When Ti substituting for Co at the coincidence interface between O-terminated α-quartz SiO2(0001) and B20 CoSi(001) (substituting for Co 0.6 Å from the interface plane, one solute atom per 1.54 nm², matched at 8:7 surface cells, rotated by 0°, SiO2 strained by 2.9% and 1.8%) is calculated with r2SCAN (remark: not checked against measurements; an idealized interface, with no sites tried inside the SiO2; the partner has distorted; r2SCAN probably overstates its magnetism; the host has moments that may be an artifact; the interface was relaxed in a higher electronic state), the impurity segregation energy with respect to a substitutional lattice site in bulk CoSi (negative if bound) is -2.54 eV.